{"compound": "K₂H₂S", "space_group": "I4/mmm, No. 139", "method": "r²SCAN shifted to the HSE06 gap", "direct absorption edge (α = 1 μm⁻¹) [eV]": 4.82, "calculated onset–gap separation (E_onset − E_gap) [eV]": 0.27, "direct absorption edge (α = 10 μm⁻¹) [eV]": 4.90, "direct contribution to the absorption coefficient at 589 nm [per μm]": 0.00, "ideal solar cell efficiency η (thickness L = 0.5 μm, direct absorption) [%]": 0.0}